DFT results

r2SCAN gives a C dangling bond (backed by three Si, a C adatom over a second-layer C) with P in place of the C near the interface of SiO2 on the polar faces of 4H-SiC (0.4 Å into the amorphous SiO2 from interface 1, the Si face, (0001), of 4H-SiC against SiO2) (remark: one site in one model; shallow levels aren't counted) a stable charge with the Fermi level at the VBM of 4H-SiC of 2 e and a stable charge with the Fermi level at the CBM of 4H-SiC of 0.00 e.